Computed values

4H-SiC [P6_3mc, hexagonal], nearest-neighbor F_{i}–B_{C} pair, most stable configuration of each charge state
functional: DFT (r2SCAN)
remark: not checked against measurements
lowest principal value of the defect elastic dipole, q = +1, Fermi energy at the valence-band maximum (expansion positive): 10.6 eV
intermediate principal component of the defect elastic dipole in charge state +1, Fermi energy at the valence-band maximum, positive for a defect that expands the host: 17.3 eV
largest principal elastic dipole component, q = +1, Fermi level referenced to and set at the VBM (positive sign for lattice dilation): 30.7 eV

substitutional F on one Al site 2.3 Å below the Al-terminated θ-CuAl2(001) surface, relaxed F position: off-site
functional: rev-vdW-DF2
remark: this method missed its lab check on pure metals
substitution energy ΔE_sub (F source: HF gas minus 0.5 H2, Al sink: solid Al): 0.15 eV
E_seg (vs. equivalent site 4.7 Å deep, negative when this site is preferred): -0.09 eV

SiO2 on Si(001) under 1.5% biaxial tension, Si atom (bonded to 4 O at 1.60 to 1.63 Å; 5.2 Å into the amorphous SiO2 from the interface) in a stack
functional: PBEsol ΔSCF on HSE06 geometries
remark: atoms' shifts narrowly missed their lab check; one small model of the interface; the frozen core made Si's shifts 12% too large in test molecules; includes this model's interface dipole
Si 2p core-level shift with respect to the mean binding energy in the silicon interior: 4.06 eV
initial-state contribution to the Si 2p core-level shift relative to the mean line inside the Si: 1.68 eV
ΔBE(Si 2p) from final-state screening (vs. silicon interior average): 2.38 eV

gas-phase dissociative ionization e⁻ + InMe(O2CH) → In(O2CH)⁺ + CH3 + 2 e⁻
functional: PBE0-D3(BJ)//ωB97X-D3(BJ)
remark: not checked against measurements
thermochemical threshold Eth(0 K): 9.74 eV

reactant complex of the gas-phase reaction Si(CH3)3(NHSi(CH3)3) + Si(NH2)(OSiH3)3 → Si(CH3)3(NHSi(OSiH3)3) + Si(CH3)3(NH2), singlet; second reactant: a molecular model of an amino group on oxide; surface modeled: silicon oxynitride
functional: PW6B95-D3(BJ)//ωB97X-D3(BJ)
remark: not checked against measurements
enthalpy relative to the separated reactants at 298 K: -33.9 kJ/mol

surface reaction AlI(ads) → Al(ads) + I(ads) on Mo(111)
functional: harmonic transition-state theory on RPBE//rev-vdW-DF2
remark: the saddle is mainly another motion than the bond's breaking
log10 of the forward rate constant in s⁻¹ at 200 °C: 11.3
log10 of the forward rate constant in s⁻¹ at 300 °C: 11.4
log10 of the forward rate constant in s⁻¹ at 400 °C: 11.5
log10 of the backward rate constant in site⁻¹ s⁻¹ at 300 °C and unit coverages: 6.6
log10 of the reactive uptake coefficient per gas-surface collision at T = 300 °C: 0.0

brookite TiO2 supercell of 16 formula units with 2 Ti replaced by Dy and 1 O removed, most stable configuration found, fully relaxed cell, P1 symmetry
functional: HSE06 on r²SCAN+rVV10 geometries
remark: not checked against measurements; the brookite cell is partly reconstructed; the brookite cell's phonons weren't tested; 4f levels left out
calculated Eg: 4.32 eV

the gas-phase reaction Te(NEt2)2 + H2O → Te(NEt2)(OH) + HNEt2
functional: transition-state theory on ωB97M-V//PBE0-D3(BJ)
remark: not checked against measurements; the barrier from the reactants' complex may be much higher
log10 of the rate per molecule in s⁻¹ at a co-reactant partial pressure of 100 Pa and 200 °C: -1.9
log10 of the rate per molecule in s⁻¹ at a co-reactant partial pressure of 100 Pa and 300 °C: -1.2
log10 of the rate per molecule in s⁻¹ at a co-reactant partial pressure of 100 Pa and 400 °C: -0.7

amorphous indium gallium oxide with an atomic In:Ga ratio of 1:1, Ga atom (neighbours O at 1.82, 1.82 and 1.97 Å; H at 1.54 Å; nearest metal Ga at 2.91 Å; 1.54 Å from the defect) at an O vacancy holding two H (charge 0; as two H on metals; the missing O was bonded to 1 In and 2 Ga; nearest metals Ga at 1.9 Å, Ga at 2.0 Å, In at 2.2 Å, In at 3.5 Å and Ga at 3.7 Å)
functional: HSE06 ΔSCF on r²SCAN geometries
remark: not checked against measurements; a learned potential made the glass
Ga 2p core-level binding energy shift relative to the Ga average in the defect-free film: 0.03 eV

polar orthorhombic (Pca21) ZrO2 with Be on 3.12% of the cation sites and compensating vacancies on 1.56% of the O sites, (111) film at 0% biaxial strain, one quasi-random Zr31BeO63 cell
functional: r²SCAN+rVV10
remark: not checked against measurements
average low-frequency dielectric constant at constant strain: 25.4
low-frequency dielectric constant along the growth direction at constant strain: 27.2
average ion-clamped dielectric constant ε∞: 4.97
static dielectric constant for E ∥ a (long axis), clamped cell: 21.2
static dielectric constant along b at fixed strain: 26.7
static relative permittivity εr along the polar c-axis at constant strain: 28.4

tetragonal HfO2:Ce (P42/nmc, Ce at 12.5% of cations), epitaxially strained to the (111) plane of the polar phase at -2% biaxial strain, in its own lowest-energy orientation, single Hf28Ce4O64 SQS
functional: DFT-LDA
remark: not checked against measurements; the tetragonal cell is distorted, and is tetragonal only on average
calculated Eg (counting any defect levels): 2.27 eV

amorphous Hf2Si2O5N2, reaction Hf-N + NH3 → Hf-NH2 + H-N of one molecule with one Hf-N bond, at one 2 Å bond picked as typical, with the attacked Hf bonded to 5 O and 1 N, and the leaving N to 2 Si and 1 Hf at angles of 100° and 139° to the bond
functional: rev-vdW-DF2 on r²SCAN+rVV10 geometries
remark: not checked against measurements; a learned potential made the glass; other bonds change too; the search is unsure in glasses with a metal
insertion energy of the intact molecule from the gas phase to a site beside the bond in the empty glass: 0.48 eV